Simulation summary

AlN(10-10), with one OH on each top Al and one H on each top N, band of the O-H stretch of OH bonded to Al (one mode per cell) at the reacting site after the step O-H* + MoO2Cl2 → O-MoO2Cl* + HCl, 0.9 nm² cell | rev-vdW-DF2 (remark: not checked against measurements; the product may have lower forms) | infrared intensity (per cell, field normal to the surface) 18 km/mol
hydroxylated bixbyite In2O3(111), with 3.4 bridging OH per nm², C atom (in C4H13N2Si; bonded to 3 H and N; one of 4 alike) of the adsorbed product of the step O-H* + SiH(NMe2)3 → O-SiH(NMe2)2* + HNMe2, coverage 0.56 per nm² | r2SCAN on r2SCAN+rVV10 geometries (remark: the product may have lower forms) | Bader charge of C (ground state) 0.27 e | Bader charge of C (with the core hole, counting its charge) -0.80 e | adsorbate's gain of Bader electrons with the core hole (which overstates the charge transfer) 0.16 | range of the initial-state C 1s shifts over the like atoms (highest less lowest) 0.55 eV
amorphous ternary oxide containing gallium and zinc in a mole ratio of 1 to 5, Zn atom (bonded to 3 O; 3.45 Å from the defect) at an O vacancy holding one H (charge -1; as H on metal; the missing O was bonded to 4 Zn; nearest metals Zn at 1.6 Å, Zn at 1.8 Å, Zn at 2.1 Å, Zn at 2.3 Å and Zn at 3.1 Å) | HSE06 on r2SCAN geometries (remark: such values missed their lab check; a learned potential made the glass; it may ionize in a larger cell; metals trap two of the electrons, and in HSE06 such forms are almost never as stable as charge +1) | quadrupole coupling C_Q of ⁶⁷Zn 50.5 MHz
single Zr atom on free-standing ML 1T-HfSe2 with a top-bottom Se vacancy pair at the shortest possible separation, at the site with the largest binding energy | r2SCAN+rVV10 | distance from the sheet's mid-plane 1.93 Å | Bader charge of Zr 0.55 e | shortest Zr-Se distance 2.66 Å | shortest Zr-Hf distance 2.87 Å
amorphous In-Ga-Zn oxide (In:Ga:Zn = 2:1:2), O atom (neighbours Ga at 1.82 Å (which has 4 O), Zn at 2.00 Å (4 O), In at 2.16 Å (5 O), In at 2.40 Å (6 O)), defect-free, quenched sample 7 | HSE06 ΔSCF on r2SCAN geometries (remark: not checked against measurements; a learned potential made the glass) | core-level O 1s binding-energy shift (relative to its element's mean in the defect-free film) 0.40 eV
AlSc [Pm-3m, #221], vacancy-mediated Ge diffusion, from substitutional Ge on the Sc sublattice plus an Sc vacancy, the most stable pair having Ge on an Al site | optB86b-vdW on r2SCAN geometries (remark: not checked against measurements; the host rearranges differently round the pair and the lone vacancy) | solute-vacancy binding energy (positive if they attract) 0.55 eV
substitutional Al on an In site with added F near the amorphous HfO2/amorphous In2O3 interface, 3.0 angstroms inside the In2O3 (amorphous) from interface 1 | DFT-HSE06 (remark: one site in one model; the glass itself may hold the carrier; includes a wider rearrangement of the stack; involves a charge at which the stack's own anions bond to each other; this method missed its lab check) | transition level above valence band of amorphous In2O3 (+1/-1) 1.34 eV
wurtzite GaN [P63mc], Fe on Ga's site next to interstitial H, net spin 5 μB at charge +1 and 4 μB at charge 0, in a metastable form at charge 0 | HISS (remark: a lower electronic state was found; such values missed their lab check) | relaxation energy (charge +1, from the geometry of charge 0) 0.77 eV | Huang Rhys factor (charge +1, from the geometry of charge 0) 23 | effective phonon energy (charge +1, along the +1/0 configuration coordinate) 29 meV | relaxation energy (charge 0, from the geometry of charge +1) 1.02 eV | Huang Rhys factor (charge 0, from the geometry of charge +1) 30 | effective phonon energy (charge 0, along the +1/0 configuration coordinate) 31 meV
bond scission in CHOH* yielding HCO* + H* on Si-terminated HfSi(210) (axes chosen so that b < c < a) | rev-vdW-DF2 (remark: this method missed its lab check) | activation barrier from the adsorbed reactant 0.75 eV
gaseous Ni(CO)3(PMe3)⁻, doublet, in loosely held pieces, anion of: tricarbonyl(trimethylphosphine)nickel | ωB97X-D3(BJ) (remark: the ion is at best metastable) | Hirshfeld charge on the Ni atom -0.19 e | Hirshfeld spin population on the Ni atom 0.09
elementary step CH3CH2OH* ⟶ CH3CHOH* + H* on a Ru(0001) surface precovered with 4-isopropyltoluene at 0.6 nm⁻², 1.59 nm² cell, cymene: p-cymene | optB88-vdW//rev-vdW-DF2 (remark: the same calculation in rev-vdW-DF2 missed its lab check on clean surfaces' barriers; the clean surface's cell may differ in width) | energy of the transition state less that on the clean surface, both relative to the gas 0.07 eV
amorphous ternary oxide containing indium and zinc in a mole ratio of 5 to 1, O atom (bonded to 3 In; 3.76 Å from the defect) at interstitial H (charge +1; as a hydroxyl; nearest metals In at 2.6 Å, In at 2.8 Å, In at 2.9 Å, In at 2.9 Å and In at 3.1 Å) | DFT-r2SCAN (remark: such values missed their lab check; a learned potential made the glass) | quadrupole coupling C_Q of ¹⁷O 4.75 MHz | field-gradient asymmetry η 0.41
hexagonal La2O3, La-site Zn, charge +2, spin 3/2, about C3v symmetry, nucleus: La with 7 O at 2.32 to 2.78 Å, 5.33 Å from the atom with the most spin, mean of 3 alike | PBEsol on HSE06 geometries (remark: a lower, rearranged state exists; the ground state is unsure; the isotropic part lacks core polarization) | isotropic ¹³⁹La hyperfine coupling a -0.43 MHz | axial ¹³⁹La hyperfine coupling b (A∥ = a + 2b) 1.70 MHz
amorphous ternary oxide containing indium and zinc in a mole ratio of 2 to 1, In atom (bonded to 5 O; to 6 O without the defect; 2.36 Å from the defect) at an O vacancy with one H 3.1 Å away (charge -1; as H on metal; the missing O was bonded to 3 In; the metals nearest to the vacant site are In at 1.5 Å, In at 2.1 Å, In at 2.4 Å, Zn at 2.4 Å and In at 3.6 Å) | HSE06 on r2SCAN geometries (remark: such values missed their lab check, which had only other elements; a learned potential made the glass; it may ionize in a larger cell; metals trap two of the electrons, and in HSE06 such forms are almost never as stable as charge +1; includes a lasting rearrangement of the glass) | quadrupole coupling C_Q of ¹¹⁵In -396 MHz
zinc-blende SiGe [F-43m], Tc on Si's site, an ordered alloy, charge 0, spin 1/2, about D2d symmetry, nucleus: Si with 4 Ge at 2.40 to 2.41 Å, 3.93 Å from the atom with the most spin, mean of 4 alike | DFT-HSE06 (remark: the isotropic part lacks core polarization) | isotropic ²⁹Si hyperfine coupling a -24.6 MHz | axial ²⁹Si hyperfine coupling b (A∥ = a + 2b) -2.28 MHz
amorphous In-Ga oxide (In:Ga = 2:1), O atom (neighbours In at 2.09 Å (which has 5 O), In at 2.12 Å (5 O), Ga at 2.16 Å (5 O), In at 2.21 Å (5 O); 2.86 Å from the defect) at interstitial H (charge -1; as H on metal; nearest metals In at 2.0 Å, In at 2.0 Å, Ga at 3.0 Å, Ga at 3.2 Å and In at 3.5 Å) | DFT-r2SCAN (remark: not checked against measurements; a learned potential made the glass; usually not the lowest form at this charge; includes a lasting rearrangement of the glass; without the cell's charged background, about 0.2 eV higher per unit of positive charge; with the core hole its sign may differ) | initial-state O 1s binding-energy shift (relative to its element's mean in the defect-free film) 0.37 eV | initial-state O 1s binding-energy shift (relative to the same atom without the defect) 0.41 eV
hydroxylated α-Al2O3(0001) with 5.1 terminal OH and 5.1 bridging OH per nm², with BCl3 adsorbed, not dissociated, surface concentration 0.73E14 cm-2 | r2SCAN+rVV10 (remark: at best metastable, as a reacted form is lower in r2SCAN+rVV10) | deformation energy of the surface 0.47 eV | deformation energy of the adsorbate 1.30 eV | interaction energy of the deformed adsorbate and surface -3.15 eV | nonlocal dispersion term of the adsorption energy -0.35 eV | zero-point energy change on adsorption 0.03 eV | highest harmonic wavenumber of the adsorbate 867 cm-1
SiH3CH3 on Co/Si-terminated CoSi(100) with preadsorbed acac (2.6 nm⁻²), 1.56 nm² cell, acac: acetylacetonate | r2SCAN+rVV10//rev-vdW-DF2 (remark: the same calculation in rev-vdW-DF2 missed its lab check on clean surfaces; the slab's lower magnetic state isn't used) | adsorption energy (negative if bound) -0.36 eV
an SnS-type monolayer of SnGeSSe (Ge and S above, Sn and Se below), uniform polarization reversal at fixed lattice | DFT (LDA) (remark: not checked against measurements) | switching barrier 128.58 meV per 4-atom cell
substitutional C on an O site with added H near the amorphous Al2O3/amorphous InGaZn4O7 interface, 6.6 angstroms inside the InGaZn4O7 (amorphous) from interface 1 | DFT-HSE06 (remark: one site in one model; one charge is only metastable; the glass itself may hold the carrier; the passivant doesn't stay bonded at the defect; includes a wider rearrangement of the stack; this method missed its lab check) | transition level above valence band of amorphous InGaZn4O7 (+3/+2) 3.31 eV | transition level above valence band of amorphous InGaZn4O7 (+1/0) 2.54 eV
interstitial carbon near the 4H-SiC(0001)/Al2O3 interface, interface 2, 4H-SiC(000-1) (C face) against a-Al2O3, site 0.6 Å into the Al2O3, nearest neighbours 1 C + 1 O for charge +2 and 1 Al + 1 C + 1 O for charge -4 | TASK (remark: one site in one model; a metastable level in HSE06; includes a wider rearrangement of the stack; the same calculation in HSE06 missed its lab check) | transition level above valence band of 4H-SiC (0/-1) 2.69 eV
3C-SiC(001)-2x1, H-covered except at the site, reaction H(g) + Cl* → HCl(g) (abstraction by a radical) at a surface Si atom, Si-H at a neighbouring site, 1.52 nm² periodic surface cell | HSE06-D3(BJ)//r2SCAN+rVV10 (remark: r2SCAN+rVV10 missed its lab check on barriers) | activation barrier (from the adsorbed state) 0.53 eV | transition-state energy (relative to the separated reactants) 0.49 eV | reverse barrier (from the adsorbed products) 0.57 eV | overall barrier (largest rise from any state to a later one, desorption included) 0.53 eV
α-cristobalite SiO2(101) surface with 4.9 single silanol groups per nm², band of the rock of CH3 bonded to C (mixed with the C-C stretch of CH3 bonded to C; rock of CH2 bonded to C and N; the 2nd highest in wavenumber of 7 such; 6 modes per cell) at the reacting site after the step O-H* + Hf(NEt2)4 → O-Hf(NEt2)3* + HNEt2, computational cell 1.6 nm² in area | r2SCAN+rVV10 (remark: not checked against measurements; the product may have lower forms) | infrared intensity (per cell, field normal to the surface) 57 km/mol
aqueous conversion of [Mg(C6H4O2)(OH)(H2O)2]⁻ (trigonal bipyramidal, singlet, ligand bound by 2 phenolic O) to [Mg(C6H4O2)(OH)(H2O)]⁻ (tetrahedral, singlet, ligand bound by 2 phenolic O), balanced by liquid water; ligand, in any protonation state: catecholate | ωB97M-V/SMD//B3LYP-D4 with no outer waters (remark: not checked against measurements) | standard Gibbs energy change at 25 °C 4.0 kJ/mol